{"compound": "O vacancy with added 2 H near the interface of SiO2 on Si(001) (model 2)", "system": "0.8 Å into the Si from interface 1", "method": "HISS", "remark": "one site in one model; shallow levels aren't counted", "thermodynamically stable charge state across the entire band gap of Si [e]": 0.00}